* aqueous reaction in which HF breaks the Ge-Ge bond of the Ge model cluster GeH2(GeH3)-GeH3, extra explicit H2O: 3, etchant: 1 mol/L, pathway: direct, no adduct: r2SCAN-D4/SMD//B3LYP-D4 (remark: this method missed its lab check; the change with temperature is unreliable; ωB97M-V's barriers for Ge and SiGe are far above those from measured etch rates) log10 of the Eyring rate constant per bond (s⁻¹) at 80 °C and 1 M etchant -11.2
* LuCu2Si2 (I4/mmm), crystal structure from r2SCAN: HSE06 hybrid DFT mean Fermi velocity v_F 10.2 ×10⁵ m/s
* low-density amorphous structure of InGaZnO4 at 4.75 grams per cubic centimetre, In atom (with a share of the trapped electrons; neighbours O at 2.10, 2.26, 2.31, 2.42 and 2.53 Å; nearest metal Zn at 2.70 Å; 2.94 Å from the defect) at interstitial H (charge -1; as a hydroxyl; nearest metals Zn at 2.5 Å, In at 2.9 Å, Ga at 3.3 Å, Ga at 3.4 Å and Zn at 3.6 Å): r2SCAN ΔSCF (remark: not checked against measurements; a learned potential made the glass; it may ionize in a larger cell; metals trap two of the electrons, and in HSE06 such forms are almost never as stable as charge +1; without the cell's charged background, about 0.2 eV higher per unit of positive charge) In 3d core-level shift (CLS) from the mean In binding energy in the pristine film -0.66 eV
* amorphous SiO2 with 4.1 OH/nm², HfCl4 adsorbed on a full inhibitor layer of methanesulfonic acid (bound by MeSO3H + OH* → CH3SO3* + H2O; 3.4 per nm²), less one molecule per cell,, surface cell area 1.45 nm²: rev-vdW-DF2//r2SCAN+rVV10 (remark: not checked against measurements; one patch of a glass that a learned potential made; the slab has a lower form) molecular E_ads, negative for exothermic adsorption -0.89 eV
* gaseous Sn(tBu)⁺, singlet, cation of: (tert-butyl)tin: ωB97X-D3(BJ) net Hirshfeld charge on the Sn atom 0.80 e, Hirshfeld charge on the tert-butyl group 0.20 e
* SiH4* dissociation to SiH3* + H* on Br/Mo(110) with 3.6 Br atoms/nm², supercell area of 1.12 nm²: r2SCAN+rVV10//rev-vdW-DF2 (remark: not checked against measurements; an adsorbed state may be short-lived; it may split as it lands) Δ_rE for separately adsorbed species -0.57 eV
* bare RuAl(110), surface Ru atom (bonded to H, 6 Al and 4 Ru, and to C of the adsorbate; 0.1 Å above the adsorbate-free surface's top heavy atom) beside intact adsorbed C2H4, coverage 1.00 per nm²: r2SCAN ΔSCF on r2SCAN+rVV10 geometries (remark: its lab check passed, but had no case like this) ΔE_B(Ru 3d5/2) relative to the substrate line 0.04 eV, initial-state component of the Ru 3d5/2 binding energy shift with respect to the substrate line 0.15 eV, final-state relaxation term in BE(Ru 3d5/2) − BE(substrate Ru 3d5/2) -0.11 eV
* breakdown of CHCHC already adsorbed on cobalt (0001) into CHC* and CH*: rev-vdW-DF2 (remark: the barrier may be too low, as DFT didn't follow the whole path) C–C distance at the transition state (breaking bond) 2.00 Å, magnitude of the imaginary vibrational wavenumber at the saddle point, slab kept rigid 117 cm^-1, net Bader charge on the adsorbate in the activated complex -1.15 e, ZPE difference between transition state and initial state -0.07 eV
* tricarbonyl(1,3-cyclohexadiene)ruthenium adsorbed on Si0.5Ge0.5(100)-(2×1), with one H on each dimer atom, molecular adsorption, coverage 0.82 nm⁻²: r2SCAN+rVV10 (remark: one random arrangement of the alloy) net atoms-in-molecules (Bader) charge on the adsorbate -0.04 e, shift in the local vacuum level above the surface upon adsorption -0.53 eV
* amorphous Al2O3 with 7.2 OH per nm², C atom (bonded to 3 H and N; one of 2 alike) of intact adsorbed 1,3-dimethylimidazol-2-ylidene, coverage 0.90 per nm²: r2SCAN on r2SCAN+rVV10 geometries (remark: one small patch, and a learned potential made the glass; the surface is metastable, as it has a lower form) ground-state QTAIM charge of C 0.31 e, Bader charge on core-ionised C, counting the hole's positive charge -0.77 e, ΔN_Bader of the adsorbate (core-hole state minus ground state, overestimates charge transfer) 0.09, range of initial-state C 1s core-level shifts among like atoms (max − min) 0.19 eV
* bare Ru(0001), reaction C6H9* + H2O → hexyne + OH* at a full inhibitor layer of 3-hexyne (bound by hexyne → C6H9* + ½ H2; 3.2 per nm²), 1.57 nm² cell: rev-vdW-DF2//r2SCAN+rVV10 (remark: r2SCAN+rVV10 missed its lab check on layers' densities and losses) reaction energy before product desorption, relative to the separated reactants -0.41 eV, E(separated products) − E(separated reactants) 2.01 eV, reaction energy between isolated reactants and isolated products, surface annealed 1.73 eV, energy of desorption of the volatile product 2.42 eV
* the gas-phase reaction Zn(C2H5)(acac) → Zn(acac) + C2H5, acac: acetylacetonate: a collision-limit estimate on ωB97M(2)//PBE0-D3(BJ) with Lindemann falloff (remark: not checked against measurements) log10 of the upper-bound first-order rate constant (s⁻¹) at 300 °C under 100 Pa of N2 -6.8
* bare (111) face of copper, RuO4 adsorbed on a full inhibitor layer of iodoethane (bound by EtI → C2H5* + I*; 2.7 per nm²), surface cell area 1.48 nm²: transition-state theory on optB88-vdW//r2SCAN+rVV10 (remark: not checked against measurements; with estimated vibrations) Arrhenius activation energy of molecular desorption at 250 °C 2.39 eV, 150 °C rate constant for desorption as the intact molecule, as log10(k/s⁻¹) -11.5, 250 °C rate constant for desorption as the intact molecule, as log10(k/s⁻¹) -6.0, 350 °C rate constant for desorption as the intact molecule, as log10(k/s⁻¹) -2.3
* (111) surface of silicon with every outermost atom terminated by a single hydrogen atom, etch step (*Si)SiH2F + HF(g) + H2O(g) → *SiH + H2O(g) + SiH2F2(g) (HF breaking the last Si-Si back bond, with H2O as the proton's relay), cell area 1.15 nm²: HSE06-D3(BJ)//r2SCAN+rVV10 (remark: its k-points omit Γ, so the gap may be too wide) calculated thin-slab energy gap before the reaction step, taking surface states into account 1.85 eV, slab valence band maximum (VBM) including surface states, relative to vacuum, before reaction -5.43 eV, lowest unoccupied orbital energy of the initial slab on the absolute vacuum scale -3.57 eV, calculated HOMO–LUMO gap of the thin slab after the step (including surface states, any gaseous product removed) 1.85 eV, position of the slab's highest occupied electronic level after the step and loss of any gaseous product (vacuum level set to zero) -5.27 eV, E_LUMO of the reacted slab (E_vac = 0, any gas product removed) -3.42 eV
* amorphous In2O3, O atom (bonded to 3 In; 3.62 Å from the defect) at an O vacancy (charge 0; the missing O was bonded to 4 In; nearest metals In at 1.6 Å, In at 1.8 Å, In at 2.2 Å, In at 2.5 Å and In at 3.6 Å): r2SCAN meta-GGA (remark: such values missed their lab check; a learned potential made the glass) nuclear quadrupole coupling constant C_Q of ¹⁷O 4.83 MHz, EFG asymmetry parameter η 0.59
* adsorbate-free Rh (111) facet, C atom (bonded to 3 H and Al, and to Rh of the surface; one of 2 alike) of intact adsorbed AlHMe2, adsorbed at an areal density of 1.01/nm²: r2SCAN ΔSCF on r2SCAN+rVV10 geometries (remark: not checked against measurements; at best metastable, as a reacted form is lower) core-level C 1s binding-energy shift (relative to C bonded to 3 H and Al in gaseous AlHMe2, after adding the adsorbate-free surface's work function) -0.89 eV, initial-state part of the C 1s shift (relative to C bonded to 3 H and Al in gaseous AlHMe2, after adding the adsorbate-free surface's work function) 2.22 eV, final-state (screening) part of the C 1s shift (relative to C bonded to 3 H and Al in gaseous AlHMe2, after adding the adsorbate-free surface's work function) -3.11 eV